{"compound": "Al5N2P2Sb", "space_group": "R3m, No. 160", "system": "under uniaxial strain of +2.25% in the [11-20] direction", "method": "DFT (r2SCAN)", "⟨ε⊥⟩ [%]": -0.638}
{"compound": "BePb2SSe2", "space_group": "P-3m1, No. 164", "method": "hybrid DFT (HSE06)", "calculated band gap Eg [eV]": 0.00}